Formula  Space group  Method  Result
Hf2Ta2GaC3  R-3m  r2SCAN  volume 13.4 Å³/atom
Na2Mo3O10  C2/c  an optimally tuned hybrid with spin-orbit coupling  calculated band gap 5.51 eV